Task: estimate the r²SCAN result for Be2ScB (space group Cmcm, No. 63).
Answer: volume 10.8 Å³ per atom

Q: What does HSE06 with spin-orbit coupling give for Rb4Ba3Bi(CO3)4SeF3 (space group Pmm2)?
A: The HSE06 band-gap energy (SOC included) is 0.33 eV, the HSE06 spin-splitting energy ΔE at the VBM is 438 meV, the coefficient of the k-linear term in the valence-band-edge spin splitting calculated with HSE06 is 6.61 eV Å, the HSE06 Rashba fraction of the VBM spin texture is 56 %, the fraction of the valence-band-edge spin texture along a single axis (HSE06) is 100 % and the overall uniaxial spin fraction at the valence band maximum in HSE06 is 100 %.

Q: What does r2SCAN+U give for KTl3Cu4O4 (space group C2)?
A: The separation ΔE between the top valence band and the next lower band at the hole band edge is 0.21 eV, the minimum splitting between the top two valence bands near the VBM is 0.06 eV and the abs(Ev↑ − Ev↓) is 0.00 eV.

Task: estimate the anisotropic Eliashberg theory in r2SCAN result for Si2B (space group I41/amd, No. 141) (spin-orbit: if heavy).
Answer: anisotropic Migdal–Eliashberg critical temperature Tc (r²SCAN, SOC-corrected where applicable) 0.8 K

Q: What does r²SCAN give for GaMg3N (space group Pm-3m, No. 221)?
A: The volume is 15.4 Å³ per atom.

Measurements on LiYF4 (I41/a) find a thermal conductivity of 6.3 W/(m K) (single crystal, 300 K).
Task: estimate the Boltzmann equation in PET-MAD, on a structure that the potential relaxed and DFT didn't result for LiYF4 (lithium yttrium tetrafluoride) (space group P4/nbm, No. 125) (temperature: 300).
Answer: average lattice thermal conductivity at 300 K from the Boltzmann transport equation with a machine-learned potential 7.61 W m-1 K-1, lattice thermal conductivity along the most conductive direction at 300 K from the Boltzmann transport equation with a machine-learned potential 9.16 W m-1 K-1, phonon thermal conductivity κph in the direction where it is lowest, from the Boltzmann equation with an ML potential at 300 K 4.51 W m-1 K-1, highest-to-lowest directional ratio of lattice thermal conductivity κl at 300 K obtained by solving the BTE with a machine learning potential (MLP) 2.03, average lattice thermal conductivity without isotope scattering at 300 K from the Boltzmann transport equation with a machine-learned interatomic potential 7.65 W m-1 K-1 and avg. phonon linewidth/frequency (300 K, BTE, ML potential) 2.60 %

Task: estimate the r2SCAN+rVV10 result for the (1 1 1) facet of OsRu5Ti6P6 (space group Amm2, No. 38).
Answer: specific surface energy 2.17 J/m²

Q: What does ensemble Monte Carlo (on r2SCAN's valleys corrected by HSE06) give for Cd3InAsS3 (space group P3m1)?
A: The maximum of the electron velocity–field curve is 1.92 10⁷ cm/s, the field required for 90% of maximum electron velocity is 25 kV/cm, the μe along the field (Monte Carlo) is 1000 cm2/V·s and the transient electron drift velocity averaged over the initial 50 nm at 100 kV/cm is 3.28 10⁷ cm/s.